First-principles data

With PBEsol, we obtain for monoclinic MgV2O6 (magnesium metavanadate) (space group C2/m, no. 12) (-2.4% biaxial (010) strain at constant perpendicular cell length) a frequency of the lowest Γ-point optical mode (negative values denote imaginary frequencies) of 112.7 cm-1.
With HSEsol, we obtain for orthorhombic Ba2IrO3 (space group Immm, no. 71) an average DOS within approximately ±0.2 eV of the Fermi level of 0.218 states/eV per atom.
Calculations on cubic TaNiCo4 (space group F-43m, no. 216) with r2SCAN+rVV10 yield an enthalpy of formation of 0.0 eV per atom.
With r²SCAN, we obtain for cubic TaCo2In (space group Fm-3m, no. 225) a frequency of the lowest Γ-point optical mode (negative values denote imaginary frequencies) of 159.9 cm-1.